Computed values

At the r²SCAN+SOC level, hole transport in ULi4O5 in I4/m shows a thermopower S with 1e+18 carriers/cm³ at 300 K of 611 μV/K, a thermopower S with 1e+19 carriers/cm³ at 300 K of 414 μV/K, a thermopower S with 1e+20 carriers/cm³ at 300 K of 228 μV/K and a thermopower S with 1e+21 carriers/cm³ at 300 K of 115 μV/K.
According to r²SCAN+SOC, electron transport in WLi4O5 in P-1 has a thermopower S with 1e+18 carriers/cm³ at 300 K of -747 μV/K, a thermopower S with 1e+19 carriers/cm³ at 300 K of -549 μV/K, a thermopower S with 1e+20 carriers/cm³ at 300 K of -351 μV/K and a thermopower S with 1e+21 carriers/cm³ at 300 K of -155 μV/K.